First-principles data

DFT (r2SCAN) gives cubic GaAl3P4 (space group P-43m) a mean Bader charge on gallium atoms of 0.92 e, a mean Bader charge on aluminum atoms of 2.19 e and a mean Bader charge on phosphorus atoms of -1.87 e.
DFT (r2SCAN) predicts that tetragonal yttrium orthovanadate (space group P4/nbm) has a mean Bader charge on yttrium atoms of 2.32 e, a mean Bader charge on vanadium atoms of 2.31 e and a mean Bader charge on oxygen atoms of -1.16 e.
DFT (r2SCAN) predicts that orthorhombic Mg2Rh5Ge (space group Pbam) has a mean Bader charge on magnesium atoms of 1.61 e, a mean Bader charge on rhodium atoms of -0.71 e and a mean Bader charge on germanium atoms of 0.35 e.
DFT (r2SCAN) predicts that tetragonal Sr2MgAu3As4 (space group P-4m2) has a mean Bader charge on strontium atoms of 1.48 e, a mean Bader charge on magnesium atoms of 1.61 e, a mean Bader charge on gold atoms of -0.63 e and a mean Bader charge on arsenic atoms of -0.67 e.
DFT (r2SCAN) predicts that monoclinic IrAsP (space group P21/c) has a mean Bader charge on iridium atoms of -0.18 e, a mean Bader charge on arsenic atoms of 0.15 e and a mean Bader charge on phosphorus atoms of 0.03 e.
DFT (r2SCAN) predicts that orthorhombic La3Pd2Sn2 (space group Pbcm) has a mean Bader charge on lanthanum atoms of 1.33 e, a mean Bader charge on palladium atoms of -1.05 e and a mean Bader charge on tin atoms of -0.95 e.
r2SCAN+rVV10 gives monoclinic NaLiSnAs2 (space group C2/m) a mean Bader charge on sodium atoms of 0.84 e, a mean Bader charge on lithium atoms of 0.86 e, a mean Bader charge on tin atoms of 0.68 e and a mean Bader charge on arsenic atoms of -1.19 e.
DFT (r2SCAN) gives Zr4TcZn3 (space group P4/mmm) a mean Bader charge on zirconium atoms of 1.21 e, a mean Bader charge on technetium atoms of -1.59 e and a mean Bader charge on zinc atoms of -1.08 e.